{"formula": "ScAgZn2", "sg": "F-43m, No. 216", "case": "Pd substitutional on Ag (Pd(Ag)), 1 of 8 replaced", "xc": "DFT (PBEsol)", "near-Fermi-level density of states (DOS, window half-width ≈ 0.4 eV) [states/eV per atom]": 0.437}
{"formula": "ordered Cd0.2Zn0.8Te (100)", "sg": "I-4, No. 82", "case": "9.7 Å thick film", "xc": "DFT (PBEsol)", "surface energy γ [J m⁻²]": 0.59}
{"formula": "Ti2Al3", "sg": "I4/mmm, No. 139", "xc": "r2SCAN meta-GGA", "ΔHf [eV per atom]": -0.15}
{"formula": "Ta9MoNb2C6", "sg": "P3m1, No. 156", "case": "well-separated dopants", "xc": "BEEF-vdW", "near-Fermi-level density of states (DOS, window half-width ≈ 0.4 eV) [states/eV per atom]": 0.341}
{"formula": "L21 MnCo2Ge", "case": "As substitutional on Co (As(Co)), 1 of 16 replaced", "xc": "r2SCAN meta-GGA", "near-Fermi-level density of states (DOS, window half-width ≈ 0.4 eV) [states/eV per atom]": 0.372, "spin polarization near EF [%]": 35.16, "net spin magnetisation per cell [μ_B]": 42.14, "highest spin moment of any atom [μ_B]": 3.362}
{"formula": "Ca2PtP (010)", "sg": "Amm2, No. 38", "case": "8.6 Å thick film", "xc": "DFT-LDA", "remark": "doubtful: it includes the strain energy of another functional's geometry", "surface energy γ [J m⁻²]": 1.00}
{"formula": "PdPb2 (100)", "sg": "I4/mcm, No. 140", "case": "6.9 Å thick film", "xc": "DFT (PBEsol)", "work function [eV]": 3.63}
{"formula": "RuZn4 (110)", "sg": "I4/m, No. 87", "case": "8.8 Å thick film", "xc": "r2SCAN meta-GGA", "near-Fermi-level density of states (DOS, window half-width ≈ 0.2 eV) [states/eV per atom]": 0.291}
{"formula": "Sc3Fe2Co7", "sg": "R-3m", "xc": "SOGGA", "near-Fermi-level density of states (DOS, window half-width ≈ 0.4 eV) [states/eV per atom]": 1.178, "spin polarization near EF [%]": -39.62, "highest spin moment of any atom [μ_B]": 2.272}
{"formula": "NbAuAl (11-20)", "sg": "P-6m2, No. 187", "case": "8.7 Å thick film", "xc": "r2SCAN meta-GGA", "surface energy γ [J m⁻²]": 1.73}
{"formula": "BaMg", "sg": "Pmma", "xc": "PET-OMat-S (machine-learned potential)", "mean atomic volume [Å³/atom]": 41.9}
{"formula": "Sc4IrRh3Pt4Zn4", "sg": "P-43m, No. 215", "xc": "PET-OMat-S (machine-learned potential)", "mean atomic volume [Å³/atom]": 15.6}